Simulation summary

cesium tin oxide (Cs6SnO) (C2/m, #12) by DFT-r2SCAN => max. atomic moment 0.56 Bohr magnetons, saturation magnetic polarisation Js 0.00 T, absolute value of the spin polarization at EF 0.00 %, energy change from FM to the most stable non-FM ordering -34 meV per magnetic atom